{"compound": "cadmoselite (cadmium(II) selenide)", "method": "DFT-LDA", "calculated band gap [eV]": 0.36, "lab value": "band gap 1.7 eV (bulk)"}